Within r2SCAN+rVV10, rhombohedral As(0001)/trigonal CdAs2O6(10-11) (remark: this method failed a lab check: work of separation) is found to have a W_sep of 0.47 J m-2.
orthorhombic PtSi(101)/tetragonal CuInSe2(101) was studied in r2SCAN+rVV10 (remark: this method failed a lab check: work of separation), where its W_sep equals 1.18 J m-2.
the Pd(111)–O-terminated delafossite-structured PdCoO2(0001) interface was studied in r2SCAN+rVV10, where its W_sep equals 2.81 J m-2, its interfacial work of adhesion (bounded above by 2γ of the metal) equals 2.81 J m-2, its Young contact angle θ_Y equals 61 deg and its metal–substrate distance equals 2.05 angstrom.
rock-salt NiO(100)/TiO2(100) [P42/mnm] was studied in r2SCAN+rVV10, where its W_sep equals 1.13 J m-2, its closest atomic contact across the interface equals 1.95 angstrom and its interfacial dipole equals -1.52 eV.
Within r2SCAN+rVV10, cubic Sc2O3(100)/orthorhombic Rb2PtS2(001) is found to have a W_sep of 1.31 J m-2, a closest atomic contact across the interface of 2.60 angstrom and an interfacial dipole of 4.46 eV.
Within r2SCAN+rVV10, orthorhombic YCrO3(001)/trigonal Si3N4(10-10) is found to have a W_sep of 4.35 J m-2, a closest atomic contact across the interface of 1.67 angstrom and an interfacial dipole of -3.48 eV.
Within r2SCAN+rVV10, hexagonal Ru(0001)/half-Heusler YPtSb(110) (remark: this method failed a lab check: work of separation) is found to have a W_sep of 3.04 J m-2.
rhombohedral Bi(0001)/tetragonal TlSe(100) was studied in r2SCAN+rVV10 (remark: this method failed a lab check: work of separation), where its W_sep equals 0.34 J m-2.
face-centered cubic Pd(111)/hexagonal Ti2GaC(0001) was studied in r2SCAN+rVV10, where its W_sep equals 5.70 J m-2, its closest atomic contact across the interface equals 2.37 angstrom and its contact potential difference equals 0.54 eV.
Within r2SCAN+rVV10, trigonal Pr2O2Se(01-11)/tetragonal AgLaOS(103) is found to have a W_sep of 1.04 J m-2, a closest atomic contact across the interface of 2.39 angstrom and an interfacial dipole of 0.01 eV.
Within r2SCAN+rVV10, tetragonal Ta2Se(001)/TiSi2(001) [Fddd] is found to have a W_sep of 0.72 J m-2, a closest atomic contact across the interface of 2.83 angstrom and a contact potential difference of 0.20 eV.
cubic ScPtSb(110)/tetragonal GeO2(110) was studied in r2SCAN+rVV10, where its W_sep equals 1.74 J m-2, its closest atomic contact across the interface equals 2.03 angstrom and its interfacial dipole equals -1.47 eV.
orthorhombic TiSi(110)/tetragonal Dy2O2Te(102) was studied in r2SCAN+rVV10 (remark: this method failed a lab check: work of separation), where its W_sep equals 1.10 J m-2.
the W(110)–Nb-terminated 211 MAX-structured Nb2AlC(0001) interface was studied in r2SCAN+rVV10, where its W_sep equals 5.79 J m-2, its interfacial work of adhesion (bounded above by 2γ of the metal) equals 5.79 J m-2, its Young contact angle θ_Y equals 61 deg and its metal–substrate distance equals 2.43 angstrom.
Pd(001) on BaF2(111) (fluorite structure) was studied in r2SCAN+rVV10 (remark: this method failed a lab check: a work of adhesion's change between two substrates), where its W_sep equals 0.63 J m-2, its interfacial work of adhesion (bounded above by 2γ of the metal) equals 0.63 J m-2 and its Young contact angle θ_Y equals 134 deg.
Within r2SCAN+rVV10, orthorhombic Na2PtO2(011)/rhombohedral AlF3(01-12) is found to have a W_sep of 0.42 J m-2, a closest atomic contact across the interface of 2.12 angstrom and an interfacial dipole of -1.28 eV.
Within r2SCAN+rVV10, Cmcm ScSi(010) on Cmcm ZrTe5(010) is found to have a W_sep of 1.01 J m-2, a closest atomic contact across the interface of 2.65 angstrom and a contact potential difference of -1.95 eV.
Within r2SCAN+rVV10, P4/nmm SrHCl(001) on C2/c V2Se9(110) is found to have a W_sep of 0.21 J m-2, a closest atomic contact across the interface of 3.18 angstrom and an interfacial dipole of 0.22 eV.
Within r2SCAN+rVV10, Fm-3m YSe(100) on P63/mcm Y5Si3(10-10) is found to have a W_sep of 1.64 J m-2, a closest atomic contact across the interface of 2.81 angstrom and a contact potential difference of -0.39 eV.
hexagonal Hf(0001)/orthorhombic Te2SO7(110) was studied in r2SCAN+rVV10 (remark: this method failed a lab check: work of separation), where its W_sep equals 3.74 J m-2.
TiN(001) on MoB(112) (α-MoB structure) was studied in r2SCAN+rVV10, where its W_sep equals 2.19 J m-2, its interfacial work of adhesion (bounded above by 2γ of the metal) equals 2.19 J m-2, its Young contact angle θ_Y equals 77 deg and its metal–substrate distance equals 2.00 angstrom.
Within r2SCAN+rVV10, tetragonal CuInSe2(110)/orthorhombic LaYO3(100) is found to have a W_sep of 1.13 J m-2, a closest atomic contact across the interface of 1.97 angstrom and an interfacial dipole of 1.14 eV.
hexagonal Cr2AlC(0001)/α-CaF2(111) was studied in r2SCAN+rVV10 (remark: this method failed a lab check: work of separation), where its W_sep equals 0.71 J m-2.
Within r2SCAN+rVV10, zircon TbVO4(110)/4H SiC(10-10) is found to have a W_sep of 1.89 J m-2, a closest atomic contact across the interface of 1.64 angstrom and an interfacial dipole of -0.40 eV.